Calculated properties

Crystal & Space group & Case & Method & Remark & Result \\
\hline
KLiLa4Ge2Te3 & P3m1 & - & DFT-r2SCAN & - & mean atomic volume 33.8 A^3/atom \\
strontium gallium vanadium oxide (Sr3Ga2V3O12) & Ia-3d & - & DFT-r2SCAN & - & enthalpy of formation -2.71 eV per atom \\
palladium rhodium telluride (Pd30Rh6Te23) & P1 & (001) face & RPBE & - & RPBE adsorption energy of H -0.22 eV \\
yttrium nickel germanide (YNi4Ge) & P-6m2 & (11-21) face & DFT-r2SCAN & on (11−21), next to Ni and Y & energy of dissociatively adsorbed NH3 with adjacent fragments, using the r²SCAN functional -1.77 eV \\
mercury bismuth antimonide (Hg3Bi4Sb2) & P-1 & (011) face & r2SCAN+rVV10 & - & specific surface energy 0.44 J m⁻² \\
cadmium zinc beryllium telluride (CdZn2BeTe4) & I-42m & - & HSE06 with spin-orbit coupling where it matters, averaged at 300 K, over all directions & - & average hole effective mass (HSE06) 0.46 m_e \\
cesium potassium lutetium hydride (Cs2KLuH6) & Fm-3m & - & an estimate of Ce³⁺'s light (r2SCAN+U ΔSCF and a learned potential's force constants, scaled to measurement) & - & predicted energy of the 5d–4f luminescence of Ce³⁺ 1.92 eV \\
SrLaCoCuGe2N2 & Pmm2 & - & DFT-PBEsol & - & B_0 119 GPa \\